PBEsol + a wind-force scattering model run on titanium disilicide (TiSi2) [Cmcm, orthorhombic], vacancy-mediated Ti self-diffusion jump, 3.53 Å hop along (1, 0, 0) in fractional coordinates (remark: the same calculation in r2SCAN missed its lab check; its sign is often wrong in transition metals) finished: electron-wind coefficient K = Z*_wind ρ for current along the jump (negative for a push along the electron flow) = -435 μΩ cm
PBEsol + a wind-force scattering model run on Ru [P63/mmc], jump of one solute Hf atom into a neighboring Ru vacancy, 2.64 Å jump with fractional vector 0.33, 0.67, 0.5 (remark: the same calculation in r2SCAN missed its lab check; its sign is often wrong in transition metals) finished: electron-wind coefficient K = Z*_wind ρ for current along the jump (negative for a push along the electron flow) = 78 μΩ cm
r2SCAN + a wind-force scattering model run on silver (Ag) [Fm-3m, cubic], vacancy-mediated Ag self-diffusion jump, 2.9 Å hop along (0, 0.5, 0.5) in fractional coordinates (remark: this method missed its lab check) finished: electron-wind coefficient K = Z*_wind ρ for current along the jump (negative for a push along the electron flow) = -57 μΩ cm
LAK + a wind-force scattering model run on iridium (Ir) [Fm-3m, cubic], hop of a single Nb impurity into an adjacent Ir vacancy, 2.72 Å hop along (0, 0.5, 0.5) in fractional coordinates (remark: the same calculation in r2SCAN missed its lab check; its sign is often wrong in transition metals) finished: electron-wind coefficient K = Z*_wind ρ for current along the jump (negative for a push along the electron flow) = 132 μΩ cm
LAK + a wind-force scattering model run on tantalum (Ta) [Im-3m, cubic], hop of a single Ge impurity into an adjacent Ta vacancy, 2.86 Å hop along (0.5, 0.5, 0.5) in fractional coordinates (remark: the same calculation in r2SCAN missed its lab check; its sign is often wrong in transition metals) finished: electron-wind coefficient K = Z*_wind ρ for current along the jump (negative for a push along the electron flow) = 91 μΩ cm
RPBE + a wind-force scattering model run on Al8Mo3 [C2/m], jump of one host Mo atom into a neighboring Mo vacancy, 3.33 Å jump with fractional vector -0.19, 0, -0.32, from the 4i Mo site to an equivalent one, cell with β = 101° (remark: the same calculation in r2SCAN missed its lab check; the scattering model may not suit this case; may be far off, as the crystal has few carriers; the calculated sign isn't robust; its sign is often wrong in transition metals) finished: electron-wind coefficient K = Z*_wind ρ for current along the jump (negative for a push along the electron flow) = 2880 μΩ cm
PBEsol + a wind-force scattering model run on HfSi2 [Cmcm], jump of one host Si atom into a neighboring Si vacancy, 2.39 Å jump with fractional vector 0, -0.11, -0.5, from the 4c Si site whose nearest neighbor is Si at 2.39 Å to an equivalent one (remark: the same calculation in r2SCAN missed its lab check; the calculated sign isn't robust; its sign is often wrong in transition metals) finished: electron-wind coefficient K = Z*_wind ρ for current along the jump (negative for a push along the electron flow) = -23 μΩ cm
PBEsol + a wind-force scattering model run on pentatungsten trisilicide (W5Si3) [I4/mcm, tetragonal], vacancy-mediated Si self-diffusion jump, diffusion step between symmetry-related 8h Si positions 3.33 Å apart, shift of -0.16, -0.16, -0.5 in fractions of a, b, c (remark: the same calculation in r2SCAN missed its lab check; its sign is often wrong in transition metals) finished: electron-wind coefficient K = Z*_wind ρ for current along the jump (negative for a push along the electron flow) = 30 μΩ cm
r2SCAN + a wind-force scattering model run on Al5Mo [R-3c, rhombohedral], vacancy-mediated Al self-diffusion jump, 2.79 Å hop from the Al 18e site to a symmetry-equivalent site, Δr = (-0.66, -0.34, 0) in fractional coordinates (remark: this method missed its lab check; its sign is often wrong in transition metals) finished: electron-wind coefficient K = Z*_wind ρ for current along the jump (negative for a push along the electron flow) = -28 μΩ cm
PBEsol + a wind-force scattering model run on copper dialuminide (CuAl2) [I4/mcm, tetragonal], vacancy-mediated Al self-diffusion jump, 3.19 Å hop along (0.18, -0.5, 0) in fractional coordinates (remark: the same calculation in r2SCAN missed its lab check) finished: electron-wind coefficient K = Z*_wind ρ for current along the jump (negative for a push along the electron flow) = -124 μΩ cm
RPBE + a wind-force scattering model run on Ru2Al3 [I4/mmm, tetragonal], vacancy-mediated Ru self-diffusion jump, 3.02 Å hop along (0, 0, -0.21) in fractional coordinates (remark: the same calculation in r2SCAN missed its lab check; its sign is often wrong in transition metals) finished: electron-wind coefficient K = Z*_wind ρ for current along the jump (negative for a push along the electron flow) = -370 μΩ cm
r2SCAN + a wind-force scattering model run on dizirconium silicide (Zr2Si) [I4/mcm, tetragonal], vacancy-mediated Zr self-diffusion jump, 3.53 Å hop along (0.18, -0.5, 0) in fractional coordinates (remark: this method missed its lab check; not relaxed in its magnetic state; its sign is often wrong in transition metals) finished: electron-wind coefficient K = Z*_wind ρ for current along the jump (negative for a push along the electron flow) = -88 μΩ cm
PBEsol + a wind-force scattering model run on Cu2Al3 [P-3m1, trigonal], vacancy-mediated Al self-diffusion jump, 2.94 Å hop of Al from Wyckoff position 1a to Wyckoff position 2d, jump vector (0.33, 0.67, 0.35) in fractional coordinates (remark: the same calculation in r2SCAN missed its lab check; the calculated sign isn't robust) finished: electron-wind coefficient K = Z*_wind ρ for current along the jump (negative for a push along the electron flow) = -24 μΩ cm
LAK + a wind-force scattering model run on HfSi [Pnma], jump of one host Hf atom into a neighboring Hf vacancy, 3.38 Å jump with fractional vector 0.15, 0.5, 0.5 (remark: the same calculation in r2SCAN missed its lab check; its sign is often wrong in transition metals) finished: electron-wind coefficient K = Z*_wind ρ for current along the jump (negative for a push along the electron flow) = -115 μΩ cm
r2SCAN + a wind-force scattering model run on Rh2Si [Pnma, orthorhombic], vacancy-mediated Rh self-diffusion jump, jump distance 2.81 Å, (Δx, Δy, Δz) = (0.32, -0.5, 0.14) fractional, symmetry-equivalent Rh 4c start and end sites, d_NN(Rh-Si) = 2.39 Å (remark: this method missed its lab check; its sign is often wrong in transition metals) finished: electron-wind coefficient K = Z*_wind ρ for current along the jump (negative for a push along the electron flow) = -176 μΩ cm, wind effective valence times resistivity, K, for current flow parallel to a (negative sign for a wind force along the electron flow) = 57 μΩ cm, wind-force coefficient for electromigration, K = ρZ*_wind, with j ∥ b (negative = force in the direction of electron flow) = -332 μΩ cm
LAK + a wind-force scattering model run on copper (Cu) [Fm-3m, cubic], hop of a single Al impurity into an adjacent Cu vacancy, 2.53 Å hop along (0, 0.5, 0.5) in fractional coordinates (remark: the same calculation in r2SCAN missed its lab check) finished: electron-wind coefficient K = Z*_wind ρ for current along the jump (negative for a push along the electron flow) = -154 μΩ cm
RPBE + a wind-force scattering model run on Al [Fm-3m], jump of one solute Ta atom into a neighboring Al vacancy, 2.83 Å jump with fractional vector 0, 0.5, 0.5 (remark: the same calculation in r2SCAN missed its lab check) finished: electron-wind coefficient K = Z*_wind ρ for current along the jump (negative for a push along the electron flow) = -1121 μΩ cm
RPBE + a wind-force scattering model run on lutetium monosilicide (LuSi) [Cmcm, orthorhombic], vacancy-mediated Si self-diffusion jump, 2.47 Å hop along (0, 0.16, -0.5) in fractional coordinates (remark: the same calculation in r2SCAN missed its lab check; its sign is often wrong in transition metals) finished: electron-wind coefficient K = Z*_wind ρ for current along the jump (negative for a push along the electron flow) = 52 μΩ cm
PBEsol + a wind-force scattering model run on Ni5Al3 [Cmmm, orthorhombic], vacancy-mediated Ni self-diffusion jump, 2.47 Å hop from Ni 2a to Ni 4e, jump vector (0.25, 0.25, 0) in fractional coordinates, a < b (remark: the same calculation in r2SCAN missed its lab check; its sign is often wrong in transition metals) finished: electron-wind coefficient K = Z*_wind ρ for current along the jump (negative for a push along the electron flow) = -209 μΩ cm
LAK + a wind-force scattering model run on Al5W [P6_322, hexagonal], vacancy-mediated Al self-diffusion jump, Al(6g) → equivalent site, jump length 2.79 Å, fractional displacement (0.33, 0.66, 0) (remark: the same calculation in r2SCAN missed its lab check; the scattering model may not suit this case; its sign is often wrong in transition metals) finished: electron-wind coefficient K = Z*_wind ρ for current along the jump (negative for a push along the electron flow) = -35 μΩ cm
RPBE + a wind-force scattering model run on palladium monosilicide (PdSi) [Pnma, orthorhombic], vacancy-mediated Si self-diffusion jump, 3.54 Å hop along (-0.5, 0, 0.36) in fractional coordinates (remark: the same calculation in r2SCAN missed its lab check; its sign is often wrong in transition metals) finished: electron-wind coefficient K = Z*_wind ρ for current along the jump (negative for a push along the electron flow) = -106 μΩ cm
r2SCAN + a wind-force scattering model run on HfAl [Cmcm, orthorhombic], vacancy-mediated Hf self-diffusion jump, 4.12 Å hop along (0, -0.33, 0.5) in fractional coordinates (remark: this method missed its lab check; its sign is often wrong in transition metals) finished: electron-wind coefficient K = Z*_wind ρ for current along the jump (negative for a push along the electron flow) = -238 μΩ cm, wind-force coefficient for electromigration, K = ρZ*_wind, with j ∥ b (negative = force in the direction of electron flow) = -280 μΩ cm, electromigration wind coefficient K, ρ × Z*_wind, with j ∥ c (negative = force in the direction of electron flow) = -123 μΩ cm
RPBE + a wind-force scattering model run on Re2Al [I4/mmm], jump of one host Al atom into a neighboring Al vacancy, 4.22 Å jump with fractional vector -1, 1, 0 (remark: the same calculation in r2SCAN missed its lab check; its sign is often wrong in transition metals) finished: electron-wind coefficient K = Z*_wind ρ for current along the jump (negative for a push along the electron flow) = 63 μΩ cm
r2SCAN + a wind-force scattering model run on gold (Au) [Fm-3m, cubic], hop of a single Zr impurity into an adjacent Au vacancy, 2.92 Å hop along (0, 0.5, 0.5) in fractional coordinates (remark: this method missed its lab check; may depend on the cell's size) finished: electron-wind coefficient K = Z*_wind ρ for current along the jump (negative for a push along the electron flow) = -344 μΩ cm
r2SCAN + a wind-force scattering model run on zirconium trialuminide (Al3Zr) [I4/mmm, tetragonal], vacancy-mediated Al self-diffusion jump, 2.83 Å hop within the 4d Al sublattice, along (-0.5, -0.5, 0) in crystal coordinates, Al3Zr-type (D0_23) structure (remark: this method missed its lab check; its sign is often wrong in transition metals) finished: electron-wind coefficient K = Z*_wind ρ for current along the jump (negative for a push along the electron flow) = -49 μΩ cm
r2SCAN + a wind-force scattering model run on W [Im-3m], jump of one solute Sb atom into a neighboring W vacancy, 2.74 Å jump with fractional vector 0.5, 0.5, 0.5 (remark: this method missed its lab check; its sign is often wrong in transition metals) finished: electron-wind coefficient K = Z*_wind ρ for current along the jump (negative for a push along the electron flow) = 60 μΩ cm
PBEsol + a wind-force scattering model run on rhodium (Rh) [Fm-3m, cubic], hop of a single Ga impurity into an adjacent Rh vacancy, 2.69 Å hop along (0, 0.5, 0.5) in fractional coordinates (remark: the same calculation in r2SCAN missed its lab check; its sign is often wrong in transition metals) finished: electron-wind coefficient K = Z*_wind ρ for current along the jump (negative for a push along the electron flow) = 48 μΩ cm
RPBE + a wind-force scattering model run on Al3Hf [I4/mmm, tetragonal], vacancy-mediated Al self-diffusion jump, diffusion step of 2.77 Å between crystallographically equivalent Al sites, Wyckoff position 4d, displacement -0.5, -0.5, 0 in lattice coordinates, Strukturbericht D0_22 (remark: the same calculation in r2SCAN missed its lab check; the scattering model may not suit this case; its sign is often wrong in transition metals) finished: electron-wind coefficient K = Z*_wind ρ for current along the jump (negative for a push along the electron flow) = -87 μΩ cm
LAK + a wind-force scattering model run on dihafnium silicide (Hf2Si) [I4/mcm, tetragonal], vacancy-mediated Hf self-diffusion jump, 3.11 Å hop along (0.19, -0.19, -0.5) in fractional coordinates (remark: the same calculation in r2SCAN missed its lab check; its sign is often wrong in transition metals) finished: electron-wind coefficient K = Z*_wind ρ for current along the jump (negative for a push along the electron flow) = 330 μΩ cm
RPBE + a wind-force scattering model run on pentatitanium trisilicide (Ti5Si3) [P6_3/mcm, hexagonal], vacancy-mediated Si self-diffusion jump, 3.02 Å hop along (-0.22, 0, 0.5) in fractional coordinates (remark: the same calculation in r2SCAN missed its lab check; may be far off, as the crystal has few carriers; not relaxed in its magnetic state; its sign is often wrong in transition metals) finished: electron-wind coefficient K = Z*_wind ρ for current along the jump (negative for a push along the electron flow) = -385 μΩ cm
RPBE + a wind-force scattering model run on Al3Ni [Pnma], jump of one host Ni atom into a neighboring Ni vacancy, 3.77 Å jump with fractional vector 0.5, 0, -0.39 (remark: the same calculation in r2SCAN missed its lab check; its sign is often wrong in transition metals; the jump passes through an intermediate minimum) finished: electron-wind coefficient K = Z*_wind ρ for current along the jump (negative for a push along the electron flow) = -249 μΩ cm
LAK + a wind-force scattering model run on dinickel silicide (Ni2Si) [Pnma, orthorhombic], vacancy-mediated Si self-diffusion jump, 3.11 Å hop along (-0.5, 0, 0.27) in fractional coordinates (remark: the same calculation in r2SCAN missed its lab check; may depend on the cell's size; its sign is often wrong in transition metals) finished: electron-wind coefficient K = Z*_wind ρ for current along the jump (negative for a push along the electron flow) = 122 μΩ cm